Simulation summary

| Compound | Symmetry | Functional | Elastic Debye temperature [K] |
|---|---|---|---|
| BaLaMg2 | P4/mmm | HSE | 198.8 |
| Ca2N2F | C2/c | GGA-PBEsol | 484.7 |
| VMn2 | I4/mmm | HSE | 652.0 |
| Ir2CdGa | P4/mmm | HSE | 325.4 |
| SnGe2SiSe8 | P-4 | GGA-PBEsol | 167.3 |
| Ni4NbWAl6 | C2/m | GGA-PBEsol | 465.9 |
| WIn2PO8 | Cmmm | GGA-PBEsol | 527.6 |
| CaLaS2 | P4/mmm | LDA | 375.0 |
| Sr2CaSbBr2Cl | P4/mmm | GGA-PBEsol | 229.8 |
| Al5P2As2Sb | Imm2 | PET-OMAD-S (machine-learned potential) | 378.0 |
| PbMgSeTe | R3m | GGA-PBEsol | 218.0 |
| Ga2Al4Sb3As3 | Pmm2 | PET-OMAD-S+D3(BJ) (machine-learned potential) | 293.7 |